DFT results

| Compound | Space group | Functional | Net magnetic moment [μB per atom] |
|---|---|---|---|
| La3MoO6 | R-3, no. 148 | r2SCAN+U | 0.0 |
| Mg14O16VZn | Pmmm, no. 47 | r2SCAN+U | 0.0 |
| C9H3FMn2O6 | C2/c, no. 15 | r2SCAN+rVV10 | 0.0 |
| Ni2PtRu | I-4m2, no. 119 | r2SCAN | 0.3 |
| FrPuO4 | P4/mmm | r2SCAN+U | 0.0 |
| EuIrNSi | P4/nmm, no. 129 | r2SCAN | 0.0 |
| Ac2CeO6Rb3 | C2/m, no. 12 | r2SCAN+U | 0.1 |
| FeGeTi | P-62m, no. 189 | r2SCAN | 0.0 |